[ωB97M-V//r2SCAN+rVV10] non-crystalline Si3N4 with 4.3 surface NH2 and 4.3 surface NH per square nanometer, tricarbonyl(trimethylenemethane)ruthenium adsorbed on a full inhibitor layer of acetylacetone (enol) (bound by Hacac + NH2* → C5H7O2* + NH3; 3.4 per nm²), supercell area of 1.16 nm² (remark: not checked against measurements; one patch of a glass that a learned potential made; the slab has a lower form): energy change on adsorption of the intact molecule (negative if bound) = -0.53 eV
[r2SCAN+rVV10] bare W(110) slab, tetrakis(dimethylamido)hafnium adsorbed on a full inhibitor layer of p-toluidine (bound by toluidine → C7H8N* + ½ H2; 2.0 per nm²), less one molecule per cell,, supercell area of 1.48 nm² (remark: not checked against measurements): energy change on adsorption of the intact molecule (negative if bound) = -1.16 eV
[r2SCAN+rVV10] bare Ru(0001), HfCl4 adsorbed on a full inhibitor layer of isopropanol (bound by iPrOH → C3H7O* + ½ H2; 3.8 per nm²), less one molecule per cell,, 1.57 nm² cell (remark: not checked against measurements; the inhibitors move aside, over an unknown barrier): energy change on adsorption of the intact molecule (negative if bound) = -3.42 eV
[r2SCAN+rVV10] bare Co(0001) slab, bis(ethylcyclopentadienyl)ruthenium adsorbed on a full inhibitor layer of butanal (bound by butanal → C4H7O* + ½ H2; 6.1 per nm²), supercell area of 1.47 nm² (remark: not checked against measurements): energy change on adsorption of the intact molecule (negative if bound) = -0.51 eV